Simulation summary

DFT (r2SCAN) run on InB5O10H2 in No. 5 finished: elastic constant C44 = 98.3 GPa, elastic constant C55 = 108 GPa, elastic constant C66 = 105 GPa, elastic constant C15 = -7.6 GPa, elastic constant C25 = -18.8 GPa, elastic constant C35 = -8.3 GPa
HSE06 with spin–orbit coupling run on InAuTe2 in No. 121, valence-band holes finished: S (900 K, doping 1e+18 cm⁻³) = 719 μV/K, S (900 K, doping 1e+19 cm⁻³) = 521 μV/K, S (900 K, doping 1e+20 cm⁻³) = 324 μV/K, S (900 K, doping 1e+21 cm⁻³) = 141 μV/K
r²SCAN and HSE06 run on NbBa3O6 in No. 1 finished: piezoelectric stress coefficient e33 maximized over crystal orientation = 1.04 C/m2, largest longitudinal piezoelectric modulus d = 13.9 pC/N, largest piezoelectric shear constant d = 37.2 pC/N, magnitude of dh = 4.5 pC/N, maximum g33 over all directions = 63.4 mV m/N, largest squared thickness coupling factor = 3.5 %
r²SCAN+rVV10 run on HfZnBa2S5 in No. 36 finished: root-mean-square displacement of hafnium atoms along a at 298 K = 0.092 angstrom, rms displacement u_rms of Hf along [010] at T = 298 K = 0.091 angstrom, root-mean-square displacement of hafnium along the c axis at 298 K = 0.097 angstrom, root-mean-square displacement of sulfur atoms along a at 298 K = 0.090 angstrom, rms displacement u_rms of S along [010] at T = 298 K = 0.098 angstrom, root-mean-square displacement of sulfur along the c axis at 298 K = 0.102 angstrom
r²SCAN+rVV10 run on Be4CdTe5 in No. 119, 600 K finished: phonon frequency at 50% of cumulative κ_lat (grain size 100 nm) = 79 cm⁻¹, phonon frequency at 90% of cumulative κ_lat (grain size 100 nm) = 122 cm⁻¹
DFT (r2SCAN) run on CuInSeS in I212121 finished: root-mean-square displacement of selenium atoms along a at 298 K = 0.104 angstrom, rms displacement u_rms of Se along [010] at T = 298 K = 0.099 angstrom, root-mean-square displacement of selenium along the c axis at 298 K = 0.102 angstrom, root-mean-square displacement of sulfur atoms along a at 298 K = 0.100 angstrom, rms displacement u_rms of S along [010] at T = 298 K = 0.102 angstrom, root-mean-square displacement of sulfur along the c axis at 298 K = 0.103 angstrom
DFT (r2SCAN) run on elemental gallium in No. 63 finished: √⟨u²⟩ per Cartesian component for Ga at 0 K = 0.058 angstrom
DFT (r2SCAN) run on NbTi7N8 in No. 225, 600 K finished: median mean free path Λ of thermal energy carriers = 88 nm, median heat-carrier speed = 5.1 km/s, median heat-carrier lifetime = 16 ps